At the PBEsol level, LiV2O4 (Fd-3m) (-1.5% uniaxial strain parallel to [001]) shows a density of states within about 0.4 eV of the Fermi level of 0.645 states/eV per atom, a spin polarisation near the Fermi level of 62.20 %, a largest spin moment on one atom of 0.938 μB, an energy relative to the unstrained cell of 1.007 meV/atom and a uniaxial stress, positive in tension of -2.127 GPa. According to revPBE, Ta4RuS8 (P-3m1) ((0001)-plane biaxial strain: +3%, cell clamped out of plane) has a density of states within about 0.4 eV of the Fermi level of 0.473 states/eV per atom. According to PBE, TiCo2NiSi2 (Pmc21) has a density of states within about 0.4 eV of the Fermi level of 0.679 states/eV per atom. According to PBE, WNiSi4 (C2/m) has a density of states within about 0.4 eV of the Fermi level of 0.303 states/eV per atom.